Simulation summary

Task: estimate the optB88-vdW result for IrRhCo2 (Cm) (+2% uniaxial strain along [010]).
Answer: magnetic moment per atom 0.60 μB per atom

Task: estimate the revPBE result for NbSF₂ (P4/mmm) (-3% biaxial strain parallel to (001)).
Answer: mean atomic volume 19.0 Å3/atom

Q: What does GLLB-SC give for ScN (P6₃/mmc) (under biaxial strain of +1.5% in the (0001) plane, other dimensions fixed)?
A: The directionally averaged hole effective mass (harmonic mean) is 0.492 m₀.

Task: estimate the GGA-PBEsol result for KFeSe2 (C2/c).
Answer: lattice parameter a 7.119 Å, b lattice parameter 11.53 Å, lattice constant c 5.424 Å, theoretical density 4.091 g cm⁻³, average nearest-neighbor distance 2.566 Å and conventional-cell β 112.7 °

Task: estimate the LDA result for InScO₃ (R3c) (under 10 GPa).
Answer: electron effective mass 0.41 m₀

Task: estimate the r2SCAN+rVV10 result for Na2SbNbO6 (R-3).
Answer: theoretical Eg (direct) 3.369 eV

Q: What does GGA-PBEsol give for TiMoH (Amm2) (-0.8% biaxial strain parallel to (001))?
A: The mean atomic volume is 11.2 Å3/atom.

Q: What does PET-OMat-S (machine-learned potential) give for MoB4 (Immm)?
A: The isotropic shear modulus μ (Hill approximation) is 222.0 GPa and the Hill Young's modulus EH is 513.1 GPa.

Q: What does GGA-PBE give for Ba3AlAs3 (Cmce) (+2.25% shear strain between [010] and [001])?
A: The directionally averaged hole effective mass (harmonic mean) is 0.842 m₀, the E(ε) − E(0) is 1.004 meV atom⁻¹ and the τ is 0.420 GPa.

Q: What does MACE-MPA-0 (machine-learned potential) give for FeCo5Pt6 (Cmmm) (+3% biaxial strain in the (001) plane)?
A: The E(ε) − E(0) is 31.27 meV atom⁻¹ and the mean in-plane normal stress in the tension-positive convention is 11.81 GPa.

Task: estimate the GGA-PBEsol result for Ge₂SiN₄ (Imma) (shear strain of +1.8% between the [001] and [100] directions).
Answer: E(ε) − E(0) 2.446 meV atom⁻¹ and τ 4.596 GPa

Q: What does LDA give for a sheet of ZrSn2S3Se3?
A: The directionally averaged hole effective mass (harmonic mean) is 0.209 m₀.

Q: What does GGA-PBE give for PdNi₃Ge₂Si₂ (Pm) (-1% biaxial strain parallel to (001))?
A: The mean atomic volume is 13.6 Å3/atom.

Q: What does GGA-PBE give for B₂NP (R3m) (+1% biaxial strain parallel to (0001))?
A: The lowest optical-branch frequency at the BZ center (negative for an imaginary mode) is 295.9 cm-1.

Q: What does GW (G0W0 from LDA) give for zinc blende MgS (+1.5% uniaxial deformation along [111])?
A: The theoretical Eg (direct) is 4.975 eV.

Q: What does GGA-PBE give for Co₃NiSi₈ (C2/m) (+1% uniaxial deformation along [100])?
A: The DOS near EF (about ±0.4 eV) is 0.279 states/eV per atom, the E(ε) − E(0) is 0.890 meV atom⁻¹ and the applied uniaxial stress (σ > 0 for tension) is 2.362 GPa.

Q: What does MACE-MPA-0 (machine-learned potential) give for HfWN₂ (P6̄m2)?
A: The lowest optical-branch frequency at the BZ center (negative for an imaginary mode) is -60.28 cm-1.

Q: What does GGA-PBEsol give for AgCuCd (Imma) (-0.75% uniaxial deformation along [001])?
A: The DOS near EF (about ±0.2 eV) is 0.343 states/eV per atom, the E(ε) − E(0) is 0.153 meV atom⁻¹ and the applied uniaxial stress (σ > 0 for tension) is -0.360 GPa.

Task: estimate the HSE result for NaAgO (F4̄3m).
Answer: theoretical band gap 0.18 eV

Task: estimate the PBEsol+SOC result for a two-dimensional structure of GeSb₂Te₄ (+2% uniaxial strain along the shortest lattice vector, other dimensions fixed).
Answer: valence band maximum below the vacuum level 4.99 eV

Q: What does GGA-PBE give for Pd2Ni2GeSi3 (Pm)?
A: The shortest Ge–neighbor distance in the first coordination shell is 2.421 Å and the distance from Ge to its farthest first-shell neighbor is 2.699 Å.

Q: What does HSE give for tetragonal PbTiO3 (P4mm)?
A: The theoretical band gap is 2.97 eV.

Task: estimate the rev-vdW-DF2 result for AlB7P8 (P-6m2).
Answer: directionally averaged hole effective mass (harmonic mean) 0.463 m₀

Q: What does GW (G0W0 from PBEsol) give for Ga2Al2SbAs3 (Fmm2)?
A: The theoretical band gap is 1.16 eV.

Q: What does PET-MAD-S 1.6+D3(BJ) (machine-learned potential) give for Hf3ZrO8 (P-42m) (-2.4% biaxial strain in the (001) plane)?
A: The lowest optical-branch frequency at the BZ center (negative for an imaginary mode) is 83.65 cm-1.

Q: What does GGA-PBE give for HfWC₂ (R3̄m) (+1% uniaxial deformation along [11̄00])?
A: The mean atomic volume is 11.4 Å3/atom.

Q: What does MACE-MPA-0 (machine-learned potential) give for YAlO₃ (R32) (remark: without LO-TO splitting)?
A: The top zone-centre optical mode is 676 cm-1.

Task: estimate the vdW-DF result for anatase HfO₂ (I4₁/amd) (+1% biaxial strain parallel to (001)).
Answer: electron effective mass 0.63 m₀

Task: estimate the GGA-PBE result for LaSmCuO₄ (I4mm).
Answer: ΔHf -2.53 eV atom⁻¹

Task: estimate the Stillinger-Weber (force field) result for Cd₂Zn₃S₃Te₂ (R3m) (-1% biaxial strain parallel to (112̄0)).
Answer: E(ε) − E(0) 2.048 meV atom⁻¹ and mean in-plane normal stress in the tension-positive convention -1.327 GPa

Task: estimate the GGA-PBE result for VAl₃O₆ (R3) (-2% biaxial strain parallel to (0001)).
Answer: lattice parameter a 4.795 Å, lattice constant c 13.50 Å, theoretical density 4.224 g cm⁻³, average nearest-neighbor distance 1.870 Å, shortest Al–neighbor distance in the first coordination shell 1.845 Å and distance from Al to its farthest first-shell neighbor 2.004 Å

Task: estimate the GGA-PBEsol result for Mn₂NiSi (I4̄m2) (remark: doubtful).
Answer: magnetic moment per atom 0.11 μB per atom